[r2SCAN meta-GGA] ordered AgIn₀.₅Ga₀.₅Se₂ (space group I4̄, tetragonal), neutral In_Ag (site 2 of 2), 32-atom cell, from the pure elements (remark: doubtful: it includes the strain energy of another functional's geometry): E_form = 1.43 eV
[PET-OMAD-S (machine-learned potential)] CaAgGaSb2 (space group P3m1), In substituting for Ca, 1 in 6: substitution energy E_sub = 2.17 eV
[DFT (PBEsol)] ordered YSc₁.₅In₀.₅N₃ (space group Cm, monoclinic), neutral Y_Sc (site 3 of 3), 24-atom cell, from the pure elements: E_form = 0.35 eV
[DFT (PBE)] KMnS₂ (space group C2/c, monoclinic), (001) slab, 9.7 Å film: magnetic moment per atom = 0.62 μB per atom
[PET-OMat-S+D3(BJ) (machine-learned potential)] ordered W₀.₇₅Mo₀.₂₅S₀.₅Se₁.₅ (space group P3m1, trigonal), I_S (next to 3 Mo), 1 in 6: substitution energy E_sub = 1.25 eV
[DFT (PBE)] ordered Cd₀.₅Zn₀.₅Se (space group R3m, rhombohedral), neutral V_Zn, 28-atom cell (remark: doubtful: the moment doesn't fit the electron count, so bands are partly filled on this k-mesh): net spin magnetization integrated over the cell = 0.545 μB, largest atomic spin magnetic moment = 0.065 μB
[r²SCAN+D4] Sb₂SeTe₂ (space group R3m, rhombohedral), 2D sheet, 3 layers (remark: doubtful): EA = 5.16 eV
[DFT-LDA] PtPdSi₂ (space group Pmn2₁, orthorhombic), under +1.6% of biaxial strain in the (001) plane (on the ordered crystal's own axes): near-Fermi-level density of states (DOS, window half-width ≈ 0.4 eV) = 0.258 states/eV per atom
[DFT (PBE)] InAlN2 (space group Pmn21), neutral In interstitial, 32-atom cell: maximum host-atom displacement = 1.339 Å
[HSE06 hybrid DFT] ordered Si₀.₅Ge₀.₅ (space group Pnma, orthorhombic) (remark: doubtful: the step to a band edge, which was taken from another method's bands, may not hold here): calculated direct gap Eg,dir = 0.921 eV
[DFT (PBEsol)] Sc2O2Se (space group I4/mmm), I substituting for Se, 1 in 5: substitution energy E_sub = 0.87 eV
[DFT-LDA] Na2TaNbO6 (space group P4/mmm): mass per unit volume = 5.742 g/cm³, mean distance to the closest neighbouring atom = 2.121 Å, mean Ta–neighbor distance (6 nearest neighbors) = 1.960 Å, mean Nb–neighbor distance (6 nearest neighbors) = 1.958 Å
[MACE-MPA-0 (machine-learned potential)] CdZn2SSe2 (space group Cm), (010) surface, 8.1 Å film: surface formation energy = 0.28 J/m²
[MACE-MPA-0+D3(BJ) (machine-learned potential)] LaY₃O₄I₄ (space group I4mm, tetragonal): Voigt–Reuss–Hill shear modulus = 23.09 GPa, aggregate Young's modulus Y (VRH) = 55.49 GPa, highest zone-center phonon frequency of the computed cell = 544.6 cm⁻¹, ΔE_mix vs. P4/nmm LaOI and P4/nmm YOI = 11.45 meV/atom, Poisson's ratio from the Hill-averaged bulk and shear moduli = 0.201
[DFT (PBE)] MgZn4SSe4 (space group Cm), I substituting for Se (site 3 of 4), 1 in 12 (remark: doubtful): substitution energy E_sub = 1.93 eV
[r2SCAN meta-GGA] GeSiC (space group C2/m, monoclinic): near-Fermi-level density of states (DOS, window half-width ≈ 0.4 eV) = 0.058 states/eV per atom
[PBE+D3(BJ)] ordered CdTe₀.₂₅S₀.₂₅Se₀.₅ (space group Cm, monoclinic): effective mass of electrons = 0.06 m₀
[DFT (PBEsol)] ordered Ga₀.₅Al₁.₅O₃ (space group R3, rhombohedral), neutral V_Al (site 3 of 3), 40-atom cell, from the pure elements (remark: doubtful): E_form = 12.30 eV
[DFT (PBE)] 2H-gallium phosphide, (101̄0) slab, 10.1 Å film: mean distance to the closest neighbouring atom = 2.338 Å, film thickness (nucleus to nucleus) = 8.283 Å, minimum atomic pair distance r_min = 2.272 Å
[DFT (PBEsol)] NiAs-type vanadium phosphide, (101̄0) slab, 10.7 Å film: WF = 4.81 eV
[DFT (PBEsol)] Li2GaAlO4 (space group C2/m), (010) surface, 5.7 Å film: EA = 3.07 eV
[DFT (PBEsol)] K2AgBiSb2 (space group P-4m2), Hf substituting for Bi, 1 in 4: a-axis length = 4.931 Å, c lattice constant = 8.048 Å, average distance from the impurity site to the 4 nearest atoms = 2.798 Å, ΔV_atom/V_atom = -1.139 %
[HSE06@PBE] zinc-blende tin carbide (space group F4̄3m, cubic), (110) slab, 8.9 Å film, hydrogen-capped: calculated direct gap Eg,dir = 2.632 eV
[revTPSS] alpha-CsCl (space group Pm-3m), (110) surface, 11.5 Å film: IP = 5.48 eV; vs experimental value: CsCl (Pm-3m): ionisation energy 7.71 eV (photoelectric threshold)